Computed values

Within rev-vdW-DF2, the H* elimination step MeCp* → cyclo[C(CH2)CHCHCHCH]* + H* at Rh(100) (remark: not checked against measurements) is found to have an energy of reaction with all species adsorbed separately of -0.33 eV.